Simulation summary

| Formula | Symmetry | Case | Method | Remark | Result |
|---|---|---|---|---|---|
| one Nb adatom at the A step of Pd(111), the step with a square microfacet | - | - | transition-state theory on PBEsol | the same calculation in r2SCAN+rVV10 missed its lab check on barriers; the adatom is metastable, as it's lower once it enters or rearranges the surface | jump rate per path parallel to the step at its foot, 25 °C 0.094 s⁻¹; jump rate per path parallel to the step at its foot, 100 °C 52 s⁻¹; jump rate per path parallel to the step at its foot, 250 °C 69000 s⁻¹; jump rate per path parallel to the step at its foot, 400 °C 3.8e+06 s⁻¹ |
| aqueous conversion of [Cd(CH2N5)(OH)(H2O)4] (distorted octahedral, singlet, ligand bound by 1 ring N) to [Cd(CH2N5)(OH)(H2O)3] (trigonal bipyramidal, singlet, ligand bound by 1 ring N) | - | balanced by liquid water; ligand, in any protonation state: 5-aminotetrazolate | PBE0-D3(BJ)/SMD//B3LYP-D4 with no outer waters | not checked against measurements | standard Gibbs free energy change at 25 °C -3.6 kJ mol⁻¹ |
| B4 ZnO | - | substitutional vanadium on the Zn site, defect conc. 1E20/cm3, q = +1, 2 unpaired e⁻, excl. free-carrier scattering | HSE06 (partly with r2SCAN force constants) + T-matrix and Boltzmann transport | the same calculation in r2SCAN missed its lab check on dopants that give free carriers; leaves out scattering by the defect's spin or reorientation; the longest shear waves are probably too slow | average phonon-defect relaxation rate 1/τ at 0.5 THz, mass mismatch only 0.00053 ns⁻¹; average phonon-defect relaxation rate 1/τ at 1 THz, mass mismatch only 0.0079 ns⁻¹ |
| P21/c Hf₀.₅Zr₀.₅O₂ with 12.5% of the cations replaced by Sc and 6.25% by W | - | zero external stress, random alloy modelled by one Hf₁₃Zr₁₃Sc₄W₂O₆₄ SQS | HSE06 hybrid DFT | not checked against measurements | calculated E_gap (counting any defect levels) 3.87 eV |
| HfO2 | Pca21 | C on O's site next to F on O's site, charge 0, spin 1/2, on the O site with 3 Hf at a mean 2.10 Å and the O site with 4 Hf at a mean 2.18 Å, about C1 symmetry, nucleus: O with 4 Hf at 2.12 to 2.25 Å, 2.56 Å from the atom with the most spin | HSE06 hybrid DFT | this charge is never the stable one; the electron may be partly the host's own | p-orbital spin population in the atom's PAW sphere 0.044 electrons |
| wurtzite AlN with Zn on 16.7% of the cation sites and Hf on 16.7% of the cation sites | - | (0001) film at -3% biaxial strain, one quasi-random Al32Zn8Hf8N48 cell, lowest unconstrained path found for polarization reversal in 48 formula units | HSE06 on r2SCAN+rVV10 geometries | - | calculated E_gap (at the transition state) 3.24 eV |
| amorphous In-Zn-O with In:Zn = 1:5 | - | O atom (bonded to 1 In and 3 Zn; 3.62 Å from the defect) at interstitial H (charge -1; as a hydroxyl; nearest metals Zn at 2.4 Å, Zn at 2.6 Å, Zn at 2.7 Å, Zn at 2.9 Å and Zn at 3.0 Å) | HSE06 on r2SCAN geometries | such values missed their lab check; a learned potential made the glass; it may ionize in a larger cell; metals trap two of the electrons, and in HSE06 such forms are almost never as stable as charge +1 | electric quadrupole coupling constant C_Q of the O-17 nucleus 3.41 MHz |
| fluorinated α-Al2O3(0001), with 15.3 F per nm² | - | reaction Al* + F* + CH3SH(g) → Al(SCH3)* + HF(g) at a top Al atom (originally bonded to 3 O and 3 F), 1.37 nm² cell | ωB97M-V//r2SCAN+rVV10 | not checked against measurements | reaction energy of ligand uptake 1.58 eV |
| interfacial As dangling bond (two Ga and one As back-bond) in Al₂O₃ on As-terminated GaAs(001) | - | 1.2 Å into the GaAs from interface 1, the upper As-terminated (001) face of GaAs against Al2O3, total charge 0, reaction: As• + H2O → As-OH + H | HSE06 hybrid DFT | one path at one site in one model; the released atom ends up bonded, not free; not checked against measurements | initial-state energy relative to the isolated neutral dangling bond and gas-phase H₂O -0.24 eV; E_TS relative to neutral DB + H₂O(g) 0.75 eV; ΔE_FS vs. DB⁰ + H₂O(g) -0.29 eV |
| Si on Ga's site with added H near the interface of Si3N4 on the polar faces of Al0.25Ga0.75N | - | in the Al₀.₂₅Ga₀.₇₅N layer, 3.2 Å from its metal-polar (0001) boundary with Si₃N₄ (interface 1) | TASK | one site in one model; the passivant doesn't stay bonded at the defect; its depth differs with its charge; the same calculation in HSE06 missed its lab check | Fermi level position above the Al₀.₂₅Ga₀.₇₅N VBM where the stable charge state changes between +2 and +1 2.33 eV; Fermi level position above the Al₀.₂₅Ga₀.₇₅N VBM where the stable charge state changes between +1 and 0 2.25 eV |
| gaseous GeMe(OH)3 | - | name: trihydroxy(methyl)germane | binary-encounter-Bethe (BEB) theory on G0W0 levels//ωB97X-D3(BJ) | not checked against measurements | total cross section for ionization by electron impact at 12 eV 0.0633 Å²; total cross section for ionization by electron impact at 15 eV 0.946 Å²; total cross section for ionization by electron impact at 20 eV 3.44 Å²; total cross section for ionization by electron impact at 30 eV 7.30 Å²; total cross section for ionization by electron impact at 50 eV 10.8 Å²; total cross section for ionization by electron impact at 70 eV 11.9 Å² |
| MoOI on the Si-terminated (110) surface of Mo₅Si₃ | - | - | detailed balance with unit sticking on optB88-vdW//rev-vdW-DF2 | the same calculation in rev-vdW-DF2 missed its lab check on binding energies | log10 k_des (s⁻¹) at 200 °C -36.8; log10 k_des (s⁻¹) at 300 °C -27.1; log10 k_des (s⁻¹) at 400 °C -20.3 |
| hydroxylated (0001) surface of hexagonal La₂O₃ with 10.0 OH groups per nm² | - | surface O atom (bonded to H and 2 La; accepting an H bond from O; level with the adsorbate-free surface's top heavy atom) beside the adsorbed product of the step O-H* + O-AlEt2* → (O)2AlEt* + C2H6 (earlier: AlEt3 monomer binds at O-H and loses Et as C2H6), adsorbate coverage of 0.83 per nm² | HSE06 ΔSCF on r2SCAN+rVV10 geometries | its lab check passed, but had no case like this; one of several forms of this termination; the surface is metastable, as it has a lower form; the product may have lower forms; a little less sure, as it converged slowly | O 1s core ionization energy (relative to the vacuum level of the surface with no adsorbate, calibrated using one experimental peak) 534.20 eV |
| outward C diffusion at RuAl(110) (Al/Ru termination) | - | initial state: most stable subsurface site down to 2.15 Å, final state: most stable surface site, 1.3 C atoms nm⁻² | r2SCAN+rVV10 + harmonic transition-state theory on rescaled rev-vdW-DF2 geometries and vibrations | not checked against measurements; the slab may have a lower magnetic state | log₁₀(k/s⁻¹) at 200 °C 7.0; log₁₀(k/s⁻¹) at 300 °C 8.1; log₁₀(k/s⁻¹) at 400 °C 8.8 |
| wurtzite GaN | P6₃mc | pair made of substitutional Sn on the Ga site and a H interstitial defect, charge +1, spin 1/2, about Cs symmetry, nucleus: Ga with 4 N at 1.93 to 1.95 Å, 3.27 Å from the atom with the most spin, mean of 2 alike | PBEsol on HSE06 geometries | this charge is never the stable one; the isotropic part lacks core polarization | ⁶⁹Ga isotropic hyperfine coupling 40.3 MHz; anisotropic part (A∥ − a_iso)/2 of the ⁶⁹Ga hyperfine interaction 3.20 MHz |
| TiC | Fm-3m | cleavage along the (210) plane, stepped fracture surface, lateral cell size 4.33 Å by 9.68 Å | r2SCAN+rVV10 on r2SCAN geometries | not checked against measurements; may depend on the slab's thickness | relaxed work of separation W_sep for the lowest-energy structure found with r2SCAN (both surfaces combined) 6.00 J/m^2 |
| B at the Σ3 (112)[1-10] CTB in BCC W | - | interstitially segregated, 8.13 solute atoms per square nanometre | PBEsol + Landauer transport | the same calculation in r2SCAN missed its lab check on pure metals' clean boundaries; may not be converged | increase in resistance-area product over the clean boundary 0.281 fΩ m²; ASR (area-specific resistance) 1.24 fΩ m²; mean electron reflection probability 53.4 %; Landauer conductance per unit area 0.4292 ×10¹⁵ S/m² |
| gas-phase proton-transfer reaction ScBr₂Cl + HCl → ScBrCl₂ + HBr | - | - | PBE0-D3(BJ)//ωB97X-D3(BJ) | the same calculation in ωB97M-V missed its lab check on transition metals' reaction enthalpies | molar reaction enthalpy Δ_rH at T = 298 K 1.7 kJ mol⁻¹ |
| amorphous Ga-Zn oxide (Ga:Zn = 5:1) | - | O atom (bonded to 3 Ga; 2.76 Å from the defect) (the higher in coupling of 2 such) at an O vacancy holding one H (charge -1; as H on metal; the missing O was bonded to 3 Ga; nearest metals Ga at 1.6 Å, Ga at 2.1 Å, Ga at 2.2 Å, Zn at 3.2 Å and Ga at 3.6 Å) | LAK on r2SCAN geometries | such values missed their lab check; a learned potential made the glass; metals trap two of the electrons | electric quadrupole coupling constant C_Q of the O-17 nucleus 5.56 MHz |
| H/Si(001)-(2×1) (fully covered apart from the reacting sites) | - | band of the antisymmetric Si-H stretch of SiH3 bonded to Si (mixed with the antisymmetric Si-H stretch of SiH3 bonded to C; one mode per cell) at the reacting site after the step Si2H6(g) → SiH3* + SiH3* (at the two atoms of one dimer (bare Si and bare C)), cell covering 2.4 square nanometres | DFT (PBEsol) | the product may have lower forms | mean bond distance of the stretching bonds 1.499 Å |
| InGaZnO₄:B (R3m, 25% substitution on the Zn site, [B] = 3.1×10²¹ cm⁻³) | - | host crystal with unmixed Ga and Zn layers at its undoped r2SCAN lattice constants, regularly spaced neutral dopants on sites with mirror symmetry only, without spin-orbit effects | LAK on r2SCAN geometries | the same calculation in HSE06 missed its lab check; the host is distorted throughout the cell; another form is close in energy, and other methods may prefer it | electron optical mass parallel to c for the rigid-band host at equal carrier concentration 0.960 m₀; m_opt,⊥c (undoped host, RBA, matched electron concentration) 0.555 m₀ |
| Al(CH₃CH(CH₂)CH₃)2Cl* → Al(CH₃CH(CH₂)CH₃)2* + Cl* on the Al-terminated D0₂₃ ZrAl₃(110) surface | - | - | optB88-vdW//rev-vdW-DF2 | the same calculation in rev-vdW-DF2 missed its lab check | activation barrier relative to the adsorbed reactant 0.13 eV; E_a,app (from the gas-phase reactant) -1.54 eV |
| decomposition of adsorbed Rh(PF₃)₂ to adsorbed Rh(PF₃) and adsorbed PF₃ on the Rh(100) surface | - | - | rev-vdW-DF2 | this method missed its lab check; a ligand is bound by another atom than usual; an earlier saddle may be higher | activation barrier relative to the adsorbed reactant 0.10 eV |
| hydrogen transfer to the surface (SiH₃N(CH₃)₂* → SiH₂N(CH₃)₂* + H*) on Si-terminated NbSi₂(10-12) with an initial Si adatom density of 13.7 nm⁻² | - | 1.53 nm² of surface per periodic cell | rev-vdW-DF2 | this method missed its lab check on clean surfaces' barriers; the layer has a lower arrangement that the search missed; the barrier may be too high, as the path starts above the reactants' lowest state | E_a,app (from the gas-phase reactant) -0.06 eV |
| gas-phase ligand exchange SiH(CH3)3 + Si(CH3)3(N(CH3)2) → SiH(CH3)2(N(CH3)2) + Si(CH3)4 | - | - | PBE0-D3(BJ)//ωB97X-D3(BJ) | not checked against measurements | activation enthalpy at 298 K relative to the separated reactants on the singlet surface 225.0 kJ mol⁻¹ |
| bare Ag(111) | - | ordered monolayer of the thiol C11H25NS (R-SH → RS* + ½ H2, R = 11-aminoundecyl), 3.97 molecules per nm², 2 per cell | r2SCAN+rVV10 on rev-vdW-DF2 geometries | this kind of calculation missed its lab check; without the metal adatoms that real thiolates bind; such changes were mostly too negative | work function change upon coating -0.63 eV |
| AuAl2 | Fm-3m | free-standing 2.97 nm thick (110) film, 14 atomic layers, 300 K, current along [1-10], by projection on atomic spheres | r2SCAN meta-GGA | - | fraction of the ballistic conductance carried by layer 7 from the top (Al/Au) 6.8 % |
| a-In₂O₃ | - | In atom (bonded to 5 O; 3.44 Å from the defect) at interstitial H (charge -1; as a hydroxyl; nearest metals In at 2.6 Å, In at 2.7 Å, In at 2.9 Å, In at 3.2 Å and In at 3.2 Å) | r2SCAN meta-GGA | such values missed their lab check, which had only other elements; a learned potential made the glass; metals trap two of the electrons, and in HSE06 such forms are almost never as stable as charge +1; includes a lasting rearrangement of the glass | indium-115 quadrupolar coupling C_Q 115 MHz; quadrupolar asymmetry 0.81 |
| O dangling bond (backed by one Si) with added F near the interface of SiO2 on Si(001) | - | 4.0 Å from interface 1 on the amorphous SiO₂ side | HISS | one site in one model; the site was built around H, so may be tight; a lower structure may be missing; the passivant doesn't stay bonded at the defect; the defect moves or rebonds away from this site; not checked against measurements | E_bind of F (isolated-atom reference, positive = stable against loss of the atom), same charge -1 with and without the atom 1.87 eV; F detachment energy to a free atom (electron chemical potential at the Si valence band top, positive if bound) 1.87 eV; binding energy E_b with respect to a free F atom (E_F at Si mid-gap, E_b > 0 if bound) 1.87 eV; energy gained on binding a free fluorine atom when the Fermi level lies at the conduction band minimum of silicon 2.47 eV |
| NbC | Fm-3m | substitutional Mn on the Nb site | optB86b-vdW on r2SCAN geometries | - | magnetic moment on the Mn atom 2.55 Bohr magnetons |
| zinc-blende SiGe | - | pair made of substitutional P on the Ge site and an O interstitial defect, an ordered alloy, charge 0, spin 1/2, about Cs symmetry, nucleus: Si with 1 P at 2.32 Å and 3 Ge at 2.37 to 2.41 Å, 2.32 Å from the atom with the most spin, mean of 2 alike | HSE06 hybrid DFT | this charge is never the stable one; probably depends on the cell's size; sensitive to the k-mesh; the isotropic part lacks core polarization | eigenvalue of A(²⁹Si) closest to zero -60.8 MHz; middle principal silicon-29 HFC value by magnitude -61.1 MHz; silicon-29 hyperfine interaction along the principal axis of strongest coupling -78.0 MHz |
| amorphous Al2O3 on amorphous InGaZnO4 | - | O vacancy with added S (charge +2; 1.6 Å into the amorphous InGaZnO4 from the interface; nearest its centre are S at 0.0 Å, O at 1.7 Å and Ga at 2.3 Å) in a stack | PBEsol on HSE06 geometries | atoms' shifts narrowly missed their lab check; one small model of the interface | initial-state O 1s BE shift due to the defect for the atom with the higher of 2 distinct values 3.2 Å from its center 0.57 eV; O 1s ΔBE due to the defect (initial state, single atom, r = 3.3 Å from the defect centre) 0.72 eV; Ga 2p ΔBE due to the defect (initial state, single atom, r = 3.4 Å from the defect centre) 0.45 eV; Zn 2p ΔBE due to the defect (initial state, single atom, r = 3.5 Å from the defect centre) 0.43 eV |